{"compound": "amorphous InGaZnO4", "system": "Zn atom (bonded to 5 O; 3.08 Å from the defect) at an O vacancy with one H 2.3 Å away (charge +1; as H on metal; the missing O was bonded to 1 In, 1 Ga and 2 Zn; the metals nearest to the vacant site are Ga at 2.0 Å, Zn at 2.2 Å, Zn at 2.4 Å, In at 3.0 Å and Ga at 3.1 Å)", "method": "LAK on r2SCAN geometries", "remark": "such values missed their lab check; a learned potential made the glass; the sign means little, as η is near 1", "QCC C_Q for Zn-67 [MHz]": -14.6}
{"compound": "amorphous oxide of In and Zn in the atomic ratio 1:5", "system": "Zn atom (bonded to 4 O; 3.73 Å from the defect) at an O vacancy holding two H (charge +2; as one H on metal and a hydroxyl; the missing O was bonded to 2 In and 2 Zn; nearest metals Zn at 1.9 Å, Zn at 1.9 Å, In at 2.6 Å, In at 2.9 Å and Zn at 3.3 Å)", "method": "DFT (r2SCAN)", "remark": "such values missed their lab check; a learned potential made the glass", "QCC C_Q for Zn-67 [MHz]": 37.2, "asymmetry parameter of the nuclear quadrupole interaction": 0.41}
{"compound": "amorphous oxide of Ga and Zn in the atomic ratio 1:5", "system": "Zn atom (bonded to 4 O at 1.95 to 2.05 Å), defect-free, quenched sample 4", "method": "DFT (r2SCAN)", "remark": "such values missed their lab check; a learned potential made the glass", "QCC C_Q for Zn-67 [MHz]": -15.4, "asymmetry parameter of the nuclear quadrupole interaction": 0.74}
{"compound": "amorphous oxide of Ga and Zn in the atomic ratio 2:1", "system": "Zn atom (bonded to 4 O; 3.58 Å from the defect) at interstitial H (charge -1; as H on metal; nearest metals Ga at 1.7 Å, Ga at 1.8 Å, Zn at 2.7 Å, Zn at 3.0 Å and Ga at 3.1 Å)", "method": "DFT (r2SCAN)", "remark": "such values missed their lab check; a learned potential made the glass; usually not the lowest form at this charge", "QCC C_Q for Zn-67 [MHz]": 13.2, "asymmetry parameter of the nuclear quadrupole interaction": 0.41}
{"compound": "a-InGaZnO (In:Ga:Zn = 2:1:3)", "system": "Zn atom (bonded to 4 O at 1.94 to 2.14 Å), defect-free, quenched sample 3", "method": "HSE06 on r2SCAN geometries", "remark": "such values missed their lab check; a learned potential made the glass", "QCC C_Q for Zn-67 [MHz]": -21.8}
{"compound": "a-InGaZnO (In:Ga:Zn = 5:1:6)", "system": "Zn atom (neighbours O at 1.97, 2.00 and 2.15 Å; H at 1.60 Å; nearest metal Zn at 2.77 Å; 1.6 Å from the defect) at interstitial H (charge -1; as H on metal; nearest metals Zn at 1.6 Å, Zn at 1.7 Å, In at 3.1 Å, In at 3.4 Å and Zn at 3.4 Å)", "method": "DFT (r2SCAN)", "remark": "such values missed their lab check; a learned potential made the glass; usually not the lowest form at this charge; includes a lasting rearrangement of the glass; the sign means little, as η is near 1", "QCC C_Q for Zn-67 [MHz]": 25.9, "asymmetry parameter of the nuclear quadrupole interaction": 0.97}
{"compound": "amorphous oxide of Ga and Zn in the atomic ratio 1:2", "system": "Zn atom (bonded to 5 O; 3.88 Å from the defect) at an O vacancy with one H 2.8 Å away (charge -1; as H on metal; the missing O was bonded to 3 Ga; the metals nearest to the vacant site are Ga at 1.5 Å, Ga at 1.6 Å, Ga at 2.5 Å, Zn at 3.3 Å and Zn at 3.7 Å)", "method": "LAK on r2SCAN geometries", "remark": "such values missed their lab check; a learned potential made the glass; metals trap two of the electrons, and in HSE06 such forms are almost never as stable as charge +1", "QCC C_Q for Zn-67 [MHz]": 34.5}
{"compound": "amorphous In-Zn oxide (In:Zn = 5:1)", "system": "Zn atom (bonded to 5 O; to 4 O without the defect; 2.50 Å from the defect) at interstitial H (charge +1; as a hydroxyl; nearest metals Zn at 2.5 Å, In at 2.6 Å, In at 2.6 Å, In at 3.0 Å and Zn at 3.2 Å)", "method": "DFT (r2SCAN)", "remark": "such values missed their lab check; a learned potential made the glass", "QCC C_Q for Zn-67 [MHz]": 15.6, "asymmetry parameter of the nuclear quadrupole interaction": 0.45}